Calculated properties

compound  system  functional  remark  forward activation barrier from the adsorbed reactant [eV]
dissociation of adsorbed MoF5 into adsorbed MoF4 and F on B-precovered Mo(110) (23.2 B atoms per nm²)  1.12 nm² cell  optB88-vdW//rev-vdW-DF2  the same calculation in rev-vdW-DF2 missed its lab check on clean surfaces' barriers; a ligand has nearly left the adsorbed molecule; the saddle has no imaginary mode on a rigid slab  0.02
reaction Rh(CH3C(O)CHC(CH2)O)(acac)* → Rh(acac)* + CH3C(O)CHC(CH2)O* on Si-terminated MnP-type RhSi(011) (axes b < a < c)  acac: acetylacetonate  rev-vdW-DF2  this method missed its lab check; the surface itself rearranges; the saddle is mainly another motion than the bond's breaking  0.14